DFT results

PET-OMat-S (machine-learned potential) gives Ca10CuAg (I4/mmm) (-1.2% biaxial strain in the (110) plane) a lowest optical phonon at the zone centre (negative if imaginary) of 47.70 cm⁻¹. LDA predicts that HgGa2Se2Te2 (C2) has a lowest optical phonon at the zone centre (negative if imaginary) of 44.64 cm⁻¹. SevenNet-0 (machine-learned potential) predicts that Zr2N2Te (P63/mmc) (15 GPa) has a lowest optical phonon at the zone centre (negative if imaginary) of 71.58 cm⁻¹. r²SCAN gives VCu3 (Pm-3m) (same cell size and shape as VIr3) a lowest optical phonon at the zone centre (negative if imaginary) of 131.8 cm⁻¹. PBEsol predicts that BaAg2Se2 (I4/mmm) has a lowest optical phonon at the zone centre (negative if imaginary) of 53.89 cm⁻¹. PET-MAD-S 1.6+D3(BJ) (machine-learned potential) gives CdHg2Zn3Te6 (P3m1) a lowest optical phonon at the zone centre (negative if imaginary) of 18.35 cm⁻¹, a mean lattice thermal conductivity at 300 K of 1.626 W/(m K), a lattice thermal conductivity across the c axis at 300 K of 2.003 W/(m K), a lattice thermal conductivity along the c axis at 300 K of 0.872 W/(m K) and a mean lattice thermal conductivity at 300 K with a single isotope of each element of 1.666 W/(m K). PBEsol predicts that YSc2In2N5 (R-3m) (biaxially strained by -0.75% in the (0001) plane) has a lowest optical phonon at the zone centre (negative if imaginary) of 83.02 cm⁻¹, a mean lattice thermal conductivity at 300 K of 9.728 W/(m K), a lattice thermal conductivity across the c axis at 300 K of 11.42 W/(m K), a lattice thermal conductivity along the c axis at 300 K of 6.353 W/(m K) and a mean lattice thermal conductivity at 300 K with a single isotope of each element of 9.737 W/(m K). r²SCAN predicts that MgPt2Al (P4/mmm) (same cell size and shape as MgAu2Al) has a lowest optical phonon at the zone centre (negative if imaginary) of 59.82 cm⁻¹. PET-OMAD-S (machine-learned potential) gives SrAu2As2 (I4/mmm) a lowest optical phonon at the zone centre (negative if imaginary) of 21.56 cm⁻¹. r²SCAN gives Ga4AlBN6 (R3) (at 4 GPa) a lowest optical phonon at the zone centre (negative if imaginary) of 166.4 cm⁻¹. PBEsol predicts that AgNaSn2Br6 (R3) (on the lattice of AgNaSn2Cl6) has a lowest optical phonon at the zone centre (negative if imaginary) of 26.04 cm⁻¹. HSE06 gives CaCu2SiS4 (I-42m) (ε_[100] = +0.8%, uniaxial) a lowest optical phonon at the zone centre (negative if imaginary) of 70.17 cm⁻¹. r²SCAN gives hexagonal CdS a lowest optical phonon at the zone centre (negative if imaginary) of 42.30 cm⁻¹, a mean electronic relative permittivity of 5.401 and a long-wavelength refractive index (mean over directions) of 2.324. When CdS (P63mc) is measured, the electronic permittivity is 5.4 (wurtzite) and the refractive index is 2.506 (greenockite, at 589 nm, anisotropic crystal). PBEsol gives Ba2PdH4 (I4/mmm) a lowest optical phonon at the zone centre (negative if imaginary) of 69.64 cm⁻¹. r²SCAN predicts that MgSe (R3m) (remark: doubtful: two programs disagree under PBEsol) has a lowest optical phonon at the zone centre (negative if imaginary) of 53.04 cm⁻¹. MACE-MPA-0 (machine-learned potential) gives MoP (P-6m2) (+0.75% shear strain between [11-20] and [1-100]) a lowest optical phonon at the zone centre (negative if imaginary) of 197.6 cm⁻¹. MACE-MPA-0+D3(BJ) (machine-learned potential) gives SrRuTeO6 (P312) (ε_[0001] = -2.4%, uniaxial) a lowest optical phonon at the zone centre (negative if imaginary) of 127.3 cm⁻¹. HSEsol predicts that CaAgZnSi2 (I-4m2) has a lowest optical phonon at the zone centre (negative if imaginary) of 95.03 cm⁻¹. r2SCAN+D3(BJ) gives BiSeBr (P21/m) a lowest optical phonon at the zone centre (negative if imaginary) of 29.43 cm⁻¹. HSE06 gives delafossite LaCuO2 (R-3m) (+1.2% biaxial strain in the (0001) plane) a lowest optical phonon at the zone centre (negative if imaginary) of 113.4 cm⁻¹. r²SCAN gives VIr5 (P4/mmm) a lowest optical phonon at the zone centre (negative if imaginary) of 75.50 cm⁻¹. WC predicts that Rb4SSe (P4/mmm) (biaxially strained by -1% in the (001) plane) has a lowest optical phonon at the zone centre (negative if imaginary) of 48.65 cm⁻¹. r²SCAN gives chalcopyrite-type CuPN2 (biaxially strained by -2.4% in the (110) plane) a lowest optical phonon at the zone centre (negative if imaginary) of 106.9 cm⁻¹, a mean electronic relative permittivity of 6.051 and a long-wavelength refractive index (mean over directions) of 2.460. HSE06 gives V4TiC4 (I4/m) a lowest optical phonon at the zone centre (negative if imaginary) of 222.9 cm⁻¹. PBEsol gives Ta2PtAl3 (P63/mmc) a lowest optical phonon at the zone centre (negative if imaginary) of 81.32 cm⁻¹, a resistivity from phonons at 300 K (in the basal plane) of 30.56 μΩ cm, a resistivity from phonons at 300 K (along c) of 10.36 μΩ cm, an electron-phonon coupling constant λ of 0.141 and an electrons' mean free path at 300 K of 14.17 nm. HISS gives Cu2InAlS4 (I-42m) (ε_[001] = -4.5%, uniaxial) a lowest optical phonon at the zone centre (negative if imaginary) of 79.40 cm⁻¹. PBEsol predicts that LaRh2Li4 (I4/mmm) has a lowest optical phonon at the zone centre (negative if imaginary) of -39.20 cm⁻¹. PBEsol predicts that MoWO5 (Amm2) has a lowest optical phonon at the zone centre (negative if imaginary) of 88.31 cm⁻¹, an electron-phonon coupling constant λ of 0.260 and an electrons' mean free path at 300 K of 12.11 nm. PBEsol predicts that rhombohedral LaFeO3 (biaxially strained by -1.2% in the (0001) plane) (remark: doubtful: the run may have ended in a false, metastable or unconverged electronic or spin state) has a lowest optical phonon at the zone centre (negative if imaginary) of -1329 cm⁻¹. r²SCAN predicts that chalcopyrite CuTlTe2 (biaxially strained by -1% in the (001) plane) has a lowest optical phonon at the zone centre (negative if imaginary) of 37.47 cm⁻¹. r²SCAN predicts that Ba2ZnF6 (P-3m1) (ε_[0001] = -1.5%, uniaxial) has a lowest optical phonon at the zone centre (negative if imaginary) of -42.64 cm⁻¹, a mean electronic relative permittivity of 2.579, a long-wavelength refractive index (mean over directions) of 1.606 and a birefringence (extraordinary less ordinary index) of -0.001. PBEsol gives pyrochlore Lu2Ge2O7 (Fd-3m) a lowest optical phonon at the zone centre (negative if imaginary) of 52.99 cm⁻¹, a mean electronic relative permittivity of 4.491, a long-wavelength refractive index (mean over directions) of 2.119 and a birefringence (extraordinary less ordinary index) of 0.000.